Computed values

C16H17NO2 in P-1; DFT-HSE06; calculated direct band gap: 3.89 eV; calculated fundamental gap including spin–orbit effects: 3.83 eV
RhTa5 in C2/m; DFT-r2SCAN; absorption cross section per particle volume (C_abs/V) for a small sphere immersed in water, 400 to 700 nm: 13 μm²/μm³; absorption cross section per particle volume (C_abs/V) for a small sphere immersed in water, 700 to 1350 nm: 3.5 μm²/μm³
Y3Pt3InSn2 in Amm2; DFT-r2SCAN; density of states at the Fermi energy including spin-orbit interaction: 0.35 per eV per atom
Al2Ir2NiCoTi2 in P-4m2; DFT-r2SCAN; average Bader charge of Ti: 1.51 e; average Bader charge of Co: -0.60 e; average Bader charge of Ni: -0.70 e; average Bader charge of Ir: -2.83 e; average Bader charge of Al: 1.97 e
potassium dimesoperiodate in P63/mmc; DFT-r2SCAN; conduction-band effective mass: 0.75 m_0
Hf3Pd3Sb4 in I-43d; DFT-r2SCAN; unsigned quadrupole coupling constant (QCC) of Sb: 162 MHz; maximum antimony nuclear quadrupole resonance (NQR) frequency: 48.5 MHz
ZnSiF6·6H2O in R-3; r2SCAN+rVV10 shifted to the HSE06 gap; optical absorption edge at 1 μm⁻¹ (direct transitions only): 8.19 eV; calculated onset–gap separation (E_onset − E_gap): 0.79 eV; optical absorption edge at 10 μm⁻¹ (direct transitions only): 9.97 eV; 589 nm absorption coefficient due to k-conserving transitions: 0.00 per μm; η_max of an ideal 0.5 μm thick solar cell (direct transitions only): 0.0 %
C6H7Br2N in P21/c; r2SCAN + SOC; band gap Eg including spin-orbit coupling (r2SCAN): 2.76 eV
Au3MgBa2Ge4 in P-4m2; DFT-r2SCAN; elastic tensor component C11: 108 GPa; elastic tensor component C12: 41.7 GPa; elastic tensor component C13: 53.5 GPa; elastic tensor component C33: 105 GPa; elastic tensor component C44: 42.9 GPa; elastic tensor component C66: 29.1 GPa
Sc4CBi2 in I4/mmm; DFT-r2SCAN; reflectivity at 450 nm: 40 %; reflectivity at 550 nm: 35 %; reflectivity at 633 nm: 34 %; reflectivity at 650 nm: 33 %
SnBi6O12 in R-3; DFT-r2SCAN; magnitude of ms(O) with SOC: 0.12 Bohr magnetons; net spin moment with SOC: 1.84 μB per formula unit
Na3AsF6 in P21/c; DFT-HSE06; calculated band-gap energy: 5.98 eV
C12H20O5 in C2; r2SCAN + SOC; valence-band spin splitting: 0.00 meV; spin-orbit-induced spin splitting in the conduction band: 0.00 meV
SnMg5La6 in Cmmm; DFT-r2SCAN; position of the reflectivity dip: 480 nm; reflectance at the dip minimum: 52 %
Sn2NiLa2 in C2/m; DFT-r2SCAN; absorption cross section per particle volume (C_abs/V) for a small sphere immersed in water, 400 to 700 nm: 16 μm²/μm³; absorption cross section per particle volume (C_abs/V) for a small sphere immersed in water, 700 to 1350 nm: 6.3 μm²/μm³
Ti2Ru5B4 in Pbam; DFT-r2SCAN; interband ε2 at 0.5 eV: 30; interband ε2 at 0.75 eV: 21; interband ε2 at 1 eV: 22; interband ε2 at 1.25 eV: 21; interband ε2 at 1.5 eV: 19; interband ε2 at 2 eV: 23